MoFe4Ir in F-43m by DFT-r2SCAN -> mean atomic volume 12.6 Å³/atom
NaPb$_{2}$AcSe$_{4}$ in I4/mmm by r2SCAN+rVV10 -> mean atomic volume 29.3 Å³/atom
CaCu3Ge4O12 in Im-3 by DFT-r2SCAN -> mean atomic volume 9.4 Å³/atom
TaNiPt$_{14}$ in P4/mmm by DFT-r2SCAN -> mean atomic volume 15.2 Å³/atom